DFT results

Calculations on the Ti-Ta-W compound TiTa6W5 (space group #38) (spin-orbit: if heavy) with Eliashberg theory (on r2SCAN's linear response, with PBEsol's spin-orbit correction) yield a Tc from the isotropic Eliashberg equations using r2SCAN with any SOC correction applied of 1.5 K, an anisotropic Eliashberg Tc (r2SCAN, with any spin-orbit correction) of 1.7 K, a λ of 0.54, an ω_log of 14.5 meV, a r2SCAN electronic specific heat coefficient γ, including any spin-orbit correction of 38.96 mJ/(mol K²) and a London magnetic penetration depth of the defect-free crystal (r2SCAN plus any SOC correction) of 41 nm.